When TaNbMo12 (space group R-3) is calculated with PET-OMat-S (machine-learned potential), the elastic constant C44 is 117.3 GPa, the highest zone-centre vibration of the computed cell is 261.9 cm⁻¹, the energy of mixing from NbMo6 and TaMo6 in the R-3 structure is -0.201 meV/atom, the Poisson's ratio (Hill average) is 0.314, the longitudinal speed of sound in a polycrystal is 5.977 km/s and the transverse speed of sound in a polycrystal is 3.111 km/s. We ran DFT-PBEsol on HgZn4STe4 (space group R3m) and found that its elastic constant C44 is 19.05 GPa, its Poisson's ratio (Hill average) is 0.319, its longitudinal speed of sound in a polycrystal is 3.582 km/s, its transverse speed of sound in a polycrystal is 1.848 km/s and its elastic Debye temperature is 204.5 K. We ran SevenNet-l3i5 (machine-learned potential) on LuTeH (space group P-6m2) and found that its elastic constant C44 is 66.15 GPa, its Poisson's ratio (Hill average) is 0.211, its longitudinal speed of sound in a polycrystal is 4.340 km/s, its transverse speed of sound in a polycrystal is 2.625 km/s and its elastic Debye temperature is 329.2 K. When Ta7Nb (space group I4/mmm) is calculated with PET-MAD-S 1.6 (machine-learned potential), the elastic constant C44 is 44.59 GPa and the Poisson's ratio (Hill average) is 0.388.